Simulation summary

r2SCAN run on CaZn2N2 in P-3m1, (01-11) slab finished: surface formation energy = 1.17 J/m^2